Cs4U3Mo3O20 (P1) by r2SCAN shifted to the HSE06 gap + SOC → refractive index extrapolated to infinite wavelength 1.86, electronic dielectric constant 3.44, RI at 589 nm 1.90, zero-frequency electronic birefringence Δn(0) 0.049, optical birefringence at 589 nm 0.038, Vd 28
TiSnS3 (P21/m) by r2SCAN+rVV10 → occupation n_3d per Ti atom 2.6, occupied Ti 3d band center relative to the Fermi level -3.44 eV, occupation n_5s per Sn atom 1.7, occupied Sn 5s band center relative to the Fermi level -6.06 eV, occupation n_5p per Sn atom 1.7, occupation n_3p per S atom 4.6
Sr2La2MgMnO8 (P4/mmm) by r2SCAN+U → ⟨q_Bader⟩(Sr) 1.58 e, ⟨q_Bader⟩(La) 2.10 e, ⟨q_Bader⟩(Mg) 1.73 e, ⟨q_Bader⟩(Mn) 1.98 e, ⟨q_Bader⟩(O) -1.38 e
CaRh4In8 (I4/mmm) by r2SCAN → enthalpy of formation -0.45 eV/atom
La4IrGe3 (Pmm2) by r2SCAN → calculated band gap with SOC 0.00 eV
FeNiRhIr (Pmm2) by r2SCAN → enthalpy of formation -0.08 eV/atom
LaNiIrSnP (P4/nmm) by r2SCAN → density of states at the Fermi energy including spin-orbit interaction 0.53 per eV per atom
La5CuTi2O7S5 (Pnma) by r2SCAN → electron effective mass along the b axis 1.1 mₑ
TlCd(NO2)3 (R3) by r2SCAN + SOC → r²SCAN energy gap with spin-orbit interaction 2.33 eV
NaCuInBr6 (C2) by r2SCAN+rVV10 → energy above the convex hull 44 meV atom⁻¹, E_coh per atom 2.81 eV/atom, crystal density 4.52 g cm⁻³
Zr2CoAl3 (P63/mmc) by r2SCAN → calculated energy band gap 0.00 eV
Tl2Cu2PuSe4 (C2/m) by r2SCAN+rVV10 → plasma frequency ωp 0.67 eV, r.m.s. Fermi speed 1.04 ×10⁵ m/s, bulk resistivity × electron mean free path 164 ×10⁻¹⁶ Ω m², smallest intraband plasma frequency 0.06 eV, highest plasma frequency ωp in any direction 1.06 eV, ρλ product along the best axis 75.1 ×10⁻¹⁶ Ω m²
La2Zn2In3 (Cmcm) by r2SCAN → g(EF) 0.30 per eV per atom
Ba6BiSe4 (Cmcm) by r2SCAN+rVV10 → shortest Ba–Se bond length 3.23 angstrom, shortest Ba–Bi bond length 3.53 angstrom
Hf3Rh2CuGaAl2 (Amm2) by r2SCAN → occupation n_5d per Hf atom 3.0, occupied Hf 5d band center relative to the Fermi level -2.77 eV, occupation n_4d per Rh atom 8.3, occupied Rh 4d band center relative to the Fermi level -3.20 eV, occupation n_3d per Cu atom 9.6, occupied Cu 3d band center relative to the Fermi level -4.09 eV
La2YPt2 (P4/mbm) by r2SCAN → perceptual lightness L* 75, a* coordinate in CIELAB color space 7, CIELAB b* 6, chroma C* 9
Ti3Ni12Sb (P4/mmm) by r2SCAN → ⟨q_Bader⟩(Ti) 1.46 e, ⟨q_Bader⟩(Ni) -0.39 e, ⟨q_Bader⟩(Sb) 0.28 e
Ca2Mg3Au2Al (Cm) by r2SCAN → imaginary part of the dielectric constant due to interband transitions at 3 eV 9.0, imaginary part of the dielectric constant due to interband transitions at 5 eV 3.2
OsGe2 (C2/m) by r2SCAN → modulus of rigidity (G) 120 GPa, Young's modulus 294 GPa, ν 0.23, crystal density 11.8 g cm⁻³, incompressibility K 179 GPa, A^U 0.15 [measured: density 11.9 g/cm³ (monoclinic, X-ray density)]
BaPdIn (C2/m) by r2SCAN → electric field gradient Vzz at Ba -5.70 ×10²¹ V/m², ηQ(Ba) 0.24, absolute value of eQV_zz/h at the barium nucleus 32.6 MHz, highest NQR transition frequency for Ba 16.4 MHz, electric field gradient Vzz at Pd 11.8 ×10²¹ V/m², ηQ(Pd) 0.12
RbYBe2Cl8 (R-3) by r2SCAN+rVV10 shifted to the HSE06 gap → refractive index extrapolated to infinite wavelength 1.73, electronic dielectric constant 2.98, RI at 589 nm 1.75, zero-frequency electronic birefringence Δn(0) 0.007, optical birefringence at 589 nm 0.009, Vd 44
MgZnZrO4 (Imma) by r2SCAN → elastic tensor component C11 226 GPa, elastic tensor component C12 80.9 GPa, elastic tensor component C13 113 GPa, elastic tensor component C22 336 GPa, elastic tensor component C23 117 GPa, elastic tensor component C33 210 GPa
CsCuZrS3 (Cmcm) by r2SCAN → B/G 1.51, P-wave velocity VP 4.31 km/s, shear-wave speed cs 2.56 km/s, Debye sound velocity vD 2.83 km/s, T_Debye 292 K, κ_min 0.63 W/mK
Ba5Zn5In (P-6m2) by r2SCAN → mean atomic volume 32.0 Å³ per atom
MoNi3P2 (Pmc21) by r2SCAN → shortest Ni–P bond length 2.14 angstrom, shortest Mo–P bond length 2.39 angstrom
CaAg6F12 (P1) by r2SCAN → modulus of rigidity (G) 12.0 GPa, Young's modulus 33.2 GPa, ν 0.38, crystal density 5.28 g cm⁻³, incompressibility K 39.4 GPa, A^U 2.5
Cu4Ga3AlSe8 (P1) by HSE06 → calculated band gap with SOC 1.53 eV
Ni3Pt2Cu2 (C2/m) by r2SCAN → elastic tensor component C11 306 GPa, elastic tensor component C12 165 GPa, elastic tensor component C13 128 GPa, elastic tensor component C22 268 GPa, elastic tensor component C23 167 GPa, elastic tensor component C33 303 GPa
CaFe4As12 (Im-3) by r2SCAN → net magnetic moment μ 0.00 Bohr magnetons per atom
B2 TiCu by r2SCAN → titanium site moment 0.65 Bohr magnetons, copper site moment 0.10 Bohr magnetons
C10H10CoI (Cmcm) by r2SCAN+rVV10 → I 5p-band center vs. VBM (occupied states) -0.14 eV
RbHgGaF6 (P312) by HSE06 → calculated energy band gap 5.18 eV